Calculations on YAu4Zn3 (R-3m) with PET-MAD-S 1.6 (machine-learned potential) yield a lowest optical phonon at the zone centre (negative if imaginary) of 47.30 cm⁻¹.
Calculations on a neutral vacancy on the In sublattice (V<sub>In</sub>) (12-fold site) in Y<sub>5</sub>RuIn<sub>4</sub> (P4/mmm, no. 123) (cell size N<sub>atoms</sub> = 40) with BEEF-vdW yield a density of states within about 0.4 eV of the Fermi level of 0.651 states/eV per atom.
Calculations on a substitutional Cd impurity at the Zn site (Cd<sub>Zn</sub>) in MgYAu<sub>2</sub>Zn<sub>2</sub> (P-3m1, no. 164) (1-in-12 replacement) with r2SCAN+SOC yield a density of states within about 0.4 eV of the Fermi level of 0.424 states/eV per atom.
With r2SCAN+rVV10, we obtain for Sc<sub>7</sub>Si<sub>2</sub>Te<sub>2</sub> (Imm2, no. 44) a density of states within about 0.4 eV of the Fermi level of 0.879 states/eV per atom.